{"compound": "VTaNbIr", "space_group": "F-43m", "system": "using the TiTaNbIr cell parameters", "method": "mBEEF", "remark": "doubtful", "average electron speed at the Fermi level [10⁵ m/s]": 2.563}
{"compound": "CaAg2In", "space_group": "Fm-3m", "system": "using the YAg2In cell parameters", "method": "DFT (PBEsol)", "remark": "doubtful", "average electron speed at the Fermi level [10⁵ m/s]": 8.015}
{"compound": "L12 TiPd3", "method": "r²SCAN+rVV10", "average electron speed at the Fermi level [10⁵ m/s]": 2.311}
{"compound": "MoRu", "space_group": "Pmma", "system": "using the MoPt cell parameters", "method": "DFT (PBEsol)", "remark": "doubtful", "average electron speed at the Fermi level [10⁵ m/s]": 3.512}
{"compound": "1T-SiTe2", "space_group": "P-3m1", "system": "uniaxial strain ε = +1% along [11-20]", "method": "r²SCAN+D3(BJ)", "average electron speed at the Fermi level [10⁵ m/s]": 5.084, "strain energy [meV atom⁻¹]": 0.362, "uniaxial tensile stress (negative in compression) [GPa]": 0.415}
{"compound": "CuGaSe2", "space_group": "P3m1", "system": "using the CuInSe2 cell parameters", "method": "DFT-LDA", "remark": "doubtful", "average electron speed at the Fermi level [10⁵ m/s]": 2.501}
{"compound": "AgPdZn2", "space_group": "P4/mmm", "method": "r2SCAN meta-GGA", "remark": "doubtful", "average electron speed at the Fermi level [10⁵ m/s]": 10.09}
{"compound": "SrRhP", "space_group": "P-6m2", "method": "r2SCAN meta-GGA", "remark": "doubtful", "average electron speed at the Fermi level [10⁵ m/s]": 3.656}
{"compound": "PdNiAuIn", "space_group": "Pmmm", "method": "rev-vdW-DF2", "remark": "doubtful", "average electron speed at the Fermi level [10⁵ m/s]": 4.006}
{"compound": "Au3Al", "space_group": "P4/mmm", "method": "HSE06 hybrid DFT", "remark": "doubtful", "average electron speed at the Fermi level [10⁵ m/s]": 12.46}
{"compound": "PdAg", "space_group": "Pmmn", "method": "r²SCAN-L", "remark": "doubtful", "average electron speed at the Fermi level [10⁵ m/s]": 3.900}
{"compound": "hexagonal close-packed Rh", "system": "at 12 GPa", "method": "r2SCAN meta-GGA", "remark": "doubtful", "average electron speed at the Fermi level [10⁵ m/s]": 4.133}
{"compound": "MgZr2Ga", "space_group": "P4/mmm", "method": "SG4", "remark": "doubtful", "average electron speed at the Fermi level [10⁵ m/s]": 3.390}
{"compound": "ZrPd2Mg", "space_group": "Fm-3m", "method": "LDA+SOC", "remark": "doubtful", "average electron speed at the Fermi level [10⁵ m/s]": 5.424}
{"compound": "HfGe", "space_group": "P6_3/mmc", "system": "wurtzite input cell", "method": "r²SCAN-L", "remark": "doubtful", "average electron speed at the Fermi level [10⁵ m/s]": 4.586}
{"compound": "NiAu3", "space_group": "P4/mmm", "method": "vdW-DF-C09", "remark": "doubtful", "average electron speed at the Fermi level [10⁵ m/s]": 4.821}
{"compound": "In2PtAg", "space_group": "P4/mmm", "method": "optB88-vdW", "remark": "doubtful", "average electron speed at the Fermi level [10⁵ m/s]": 7.777}
{"compound": "MoGeO2", "space_group": "C2/m", "system": "-1% biaxial strain in the (010) plane", "method": "r2SCAN meta-GGA", "average electron speed at the Fermi level [10⁵ m/s]": 6.517, "average in-plane normal stress (+ tensile, − compressive) [GPa]": -3.006}
{"compound": "CaLa3", "space_group": "P-6m2", "method": "AM05", "remark": "doubtful", "average electron speed at the Fermi level [10⁵ m/s]": 1.929}
{"compound": "MgAl3", "space_group": "Pm-3m", "method": "HISS+SOC", "remark": "doubtful", "average electron speed at the Fermi level [10⁵ m/s]": 15.31}
{"compound": "Ba2CoGa", "space_group": "R3m", "method": "r2SCAN meta-GGA", "remark": "doubtful", "average electron speed at the Fermi level [10⁵ m/s]": 1.936}
{"compound": "B2 FeSi", "system": "(110) biaxial strain, ε = +1%", "method": "r2SCAN meta-GGA", "remark": "doubtful", "average electron speed at the Fermi level [10⁵ m/s]": 1.514}
{"compound": "L12 Ni3Mn", "method": "r2SCAN meta-GGA", "remark": "doubtful", "average electron speed at the Fermi level [10⁵ m/s]": 4.205}
{"compound": "TiCoPtAl", "space_group": "I-4m2", "method": "DFT (PBEsol)", "average electron speed at the Fermi level [10⁵ m/s]": 2.349, "shear modulus (VRH average) [GPa]": 77.60, "modulus of elasticity (Hill average) [GPa]": 206.8, "stiffness matrix element C11 [GPa]": 255.4, "stiffness matrix element C12 [GPa]": 178.2, "stiffness matrix element C13 [GPa]": 172.1}
{"compound": "L10 NiFe", "space_group": "P4/mmm", "system": "+1.5% biaxial strain in the (110) plane", "method": "DFT (PBEsol)", "remark": "doubtful", "average electron speed at the Fermi level [10⁵ m/s]": 4.484}
{"compound": "NiPt", "space_group": "Pm-3m", "method": "DFT-LDA", "remark": "doubtful", "average electron speed at the Fermi level [10⁵ m/s]": 2.977}
{"compound": "NiAs-type TiSe", "space_group": "P6_3/mmc", "system": "(11-20) biaxial strain, ε = -2%", "method": "r²SCAN+rVV10", "remark": "doubtful", "average electron speed at the Fermi level [10⁵ m/s]": 2.454}
{"compound": "La2YGa", "space_group": "P4/mmm", "system": "on the lattice of La2YSn", "method": "WC", "average electron speed at the Fermi level [10⁵ m/s]": 2.686}
{"compound": "LaSn2Sb", "space_group": "P4/mmm", "method": "HSE12s", "remark": "doubtful", "average electron speed at the Fermi level [10⁵ m/s]": 7.372}
{"compound": "CaCu", "space_group": "R-3m", "method": "MS1", "remark": "doubtful", "average electron speed at the Fermi level [10⁵ m/s]": 5.446}
{"compound": "SnCoGe", "space_group": "F-43m", "method": "r²SCAN+rVV10", "remark": "doubtful", "average electron speed at the Fermi level [10⁵ m/s]": 6.039}
{"compound": "ScZr2", "space_group": "I4/mmm", "method": "DFT (PBEsol)", "remark": "doubtful", "average electron speed at the Fermi level [10⁵ m/s]": 2.488}